When CdGeAl2O5 (space group No. 156) is calculated with revM11, the calculated min. direct gap is 8.054 eV.

When TiFe2In (space group P4/mmm) is calculated with r2SCAN meta-GGA (remark: doubtful), the formation energy is -0.03 eV/atom.

We ran PBE0-1/3 on Au4ZrS4 (space group No. 121) and found that its calculated min. direct gap is 1.995 eV.

We ran DFT (PBEsol) on Mn3AlB4 (space group No. 47) (-1% biaxial strain in the (001) plane) and found that its D(E) averaged from about 0.2 eV below to about 0.2 eV above E_F is 0.426 states/eV per atom, its electron spin polarization in an energy window around E_F is 12.21 %, its maximum atom-resolved spin moment is 1.589 Bohr magnetons, its MCA energy (positive for easy-axis anisotropy) is 0.018 meV atom⁻¹, its uniaxial magnetocrystalline anisotropy constant K_u (positive for easy axis) is 0.356 MJ/m³ and its orbital contribution to the magnetic moment of the most magnetic element is -0.005 Bohr magnetons.

When C4H12Br4FeP (space group No. 216) (+2% biaxial strain in the (001) plane, other dimensions held) is calculated with rVV10, the lowest optical phonon frequency at Γ (imaginary shown as negative) is 37.88 1/cm.

We ran RPA@r²SCAN on YOs2GeP (space group I4mm) and found that its formation energy is -0.63 eV/atom.

We ran PET-MAD-S 1.6+D3(BJ) (machine-learned potential) on Li4Sc2Al2Se3S5 (space group No. 1) and found that its lowest optical phonon frequency at Γ (imaginary shown as negative) is 59.76 1/cm.

We ran PET-OMat-S (machine-learned potential) on Os6BSi2 (space group No. 189) (remark: without LO-TO splitting) and found that its highest-frequency Γ mode without LO–TO splitting is 684 1/cm.

We ran MS-B86bl on C4H7BrINTe2 (space group Cc) and found that its harmonic mean of the directional hole effective masses is 2.568 m0.

We ran r²SCAN+rVV10 on ruthenium tetraoxide (space group No. 15) (+1% biaxial strain in the (001) plane) and found that its electron effective mass is 2.30 m0.

We ran r2SCAN meta-GGA on Mg3Hg3Se5Te (space group No. 156) (on the lattice of Cd3Hg3Se5Te) and found that its polycrystalline shear modulus in the Voigt-Reuss-Hill approximation is 15.52 GPa, its Young's modulus (Voigt–Reuss–Hill average) is 41.05 GPa, its C11 is 64.44 GPa, its C12 is 29.18 GPa, its C13 is 23.43 GPa and its C33 is 67.13 GPa.

When Pt5Ag (space group No. 123) is calculated with r2SCAN meta-GGA, the cell volume per atom is 15.6 A^3/atom.